| Crystal | Case | Functional | Remark | Initial-state Bader charge of Cl (no core hole) [e] | Bader charge on Cl in the core-hole state, including the charge of the hole [e] | Core-hole-induced increase in the adsorbate's Bader electron count (overestimates CT) |
|---|---|---|---|---|---|---|
| bare amorphous InGaZnO₄ substrate | Cl atom (bonded to Hf) of intact adsorbed HfCl4, coverage = 0.86/nm2 | r²SCAN on r²SCAN+rVV10 geometries | one small patch, and a learned potential made the glass | -0.59 | 0.11 | 0.24 |